{"compound": "tetragonal K2Cu2TiTe4", "space_group": "P42/mcm", "method": "r2SCAN", "bulk modulus K [GPa]": 26}